Computed values

monoanion [Cu(C7H5O3)(OH)]⁻ in water solution, linear, singlet, ligand bound by 1 carboxyl O, protonated at phenolic O; ligand, in any protonation state: salicylate
functional: ωB97M-V/SMD//B3LYP-D4 with no outer waters
intrinsic atomic orbital charge on Cu: 0.67 e
intrinsic atomic orbital charge on the salicylate ligand: -0.85 e
intrinsic atomic orbital charge on the hydroxide ligand: -0.82 e
intrinsic atomic orbital charge on the most positive H: 0.389 e